DFT results

| Crystal | System | Functional | Remark | Result |
|---|---|---|---|---|
| C in place of one Mo atom 5.2 Å below the Mo(111) surface | C relaxes off the site | rev-vdW-DF2 | - | perpendicular height of carbon measured from the outermost atoms of the clean surface -5.94 angstrom; C displacement from the ideal lattice site 1.21 angstrom; nearest C–Mo separation 2.12 angstrom; Bader charge on C -1.20 e; maximum host-atom displacement Δr_max 0.21 angstrom |
| C_Ru in the outermost atomic layer of Ru(10-10) | C moves off-site on relaxation | rev-vdW-DF2 | - | perpendicular height of carbon measured from the outermost atoms of the clean surface -0.72 angstrom; C displacement from the ideal lattice site 0.89 angstrom; nearest C–Ru separation 2.05 angstrom; Bader charge on C -0.68 e; maximum host-atom displacement Δr_max 0.10 angstrom |
| interstitial C in the subsurface of Al-terminated θ-CuAl2(001) | 1.4 × 10¹⁴ C atoms/cm², most stable position down to a depth of 2.15 Å | rev-vdW-DF2 | - | perpendicular height of carbon measured from the outermost atoms of the clean surface -1.26 angstrom; nearest C–Al separation 1.97 angstrom; nearest C–Cu separation 2.16 angstrom; Bader charge on C -2.85 e |
| C_Pd in the outermost atomic layer of Pd(111) | C moves off-site on relaxation | rev-vdW-DF2 | - | perpendicular height of carbon measured from the outermost atoms of the clean surface -1.02 angstrom; C displacement from the ideal lattice site 1.98 angstrom; nearest C–Pd separation 1.97 angstrom; Bader charge on C -0.24 e; maximum host-atom displacement Δr_max 0.14 angstrom |
| substitutional C at the Ta site 3.3 Å below the Si-terminated TaSi2(10-12) surface | C moves off-site on relaxation | rev-vdW-DF2 | a host atom moved far off its site | perpendicular height of carbon measured from the outermost atoms of the clean surface -3.31 angstrom; C displacement from the ideal lattice site 1.25 angstrom; nearest C–Si separation 1.90 angstrom; Bader charge on C -2.18 e; maximum host-atom displacement Δr_max 1.34 angstrom |
| Al3Sc(111) slab with one C atom substituted at the Sc site 0.2 Å below its Al/Sc-terminated surface | C moves off-site on relaxation | rev-vdW-DF2 | metastable, as a structure with a displaced host atom lies lower | perpendicular height of carbon measured from the outermost atoms of the clean surface -1.18 angstrom; C displacement from the ideal lattice site 1.91 angstrom; nearest C–Al separation 1.99 angstrom; nearest C–Sc separation 2.31 angstrom; Bader charge on C -2.88 e; maximum host-atom displacement Δr_max 0.17 angstrom |
| one C atom filling a single Ni vacancy 0.3 Å beneath the Ni/Si-terminated (111) facet of NiSi | carbon atom shifts off its nominal site on relaxing, crystal axes b < a < c | rev-vdW-DF2 | - | perpendicular height of carbon measured from the outermost atoms of the clean surface -0.30 angstrom; C displacement from the ideal lattice site 1.10 angstrom; nearest C–Si separation 1.87 angstrom; Bader charge on C -2.37 e; maximum host-atom displacement Δr_max 0.66 angstrom |